compound	case	theory	remark	result
H2O(ads) → OH(ads) + H(ads) on Al/Cu-terminated θ-CuAl2(101)	-	optB88-vdW//rev-vdW-DF2	the same calculation in rev-vdW-DF2 missed its lab check	activation barrier from the adsorbed reactant 0.40 eV; energy of the transition state relative to the gas-phase reactant -0.14 eV
reaction Zr(N(CH3)2)3(Cp)* → Zr(CH3NCH2)(N(CH3)2)2(Cp)* + H* on Al-terminated D023-ZrAl3(110)	-	RPBE//rev-vdW-DF2	the reactant is unbound in this method, so this means little	activation barrier from the adsorbed reactant 1.06 eV
the reaction Al(N(CH3)2)F2* → Al(N(CH3)2)F* + F* on Al-terminated NiAl(100)	-	optB88-vdW//rev-vdW-DF2	the same calculation in rev-vdW-DF2 missed its lab check	activation barrier from the adsorbed reactant 0.47 eV; energy of the transition state relative to the gas-phase reactant -2.71 eV
the reaction Co(iPr-amd)2* → Co(CH3CH(CH2)NC(CH3)NCH(CH3)CH3)(iPr-amd)* + H* on Co/Si-terminated CoSi(100) precovered with 2.6 CH3 per nm²	1.56 nm² cell, iPr-amd: N,N'-diisopropylacetamidinate	rev-vdW-DF2	this method missed its lab check on clean surfaces' barriers; a bond is so stretched that an adsorbate may be little more than its pieces	activation barrier from the adsorbed reactant 1.01 eV